Computed values

Q: What does r²SCAN molecular dynamics give for the recoil ejection of SiF2 from the surface of Si0.5Ge0.5 (100) (2×1) dimer-reconstructed surface, one H per dimer atom, partly F-substituted (4.9 F/nm² in place of H) (kick along the outward normal to the group SiF2 as a whole, which has 2 Si-Si bonds to the surface and whose Si lies 3.01 Å below the highest atom, 1.22 nm² cell at 0 K, one trajectory after a recoil of 5.502 eV)?
A: The magnetic moment within the SiF2's atomic spheres (at 13.3 fs) is 0.00 μB, the magnetic moment within the SiF2's atomic spheres (at 28.3 fs) is 0.00 μB, the magnetic moment within the SiF2's atomic spheres (at 47.8 fs) is 0.00 μB, the magnetic moment within the SiF2's atomic spheres (at 89.8 fs) is 0.00 μB, the magnetic moment within the SiF2's atomic spheres (at 269.8 fs) is 0.00 μB and the magnetic moment within the SiF2's atomic spheres (at 383.8 fs) is 0.00 μB.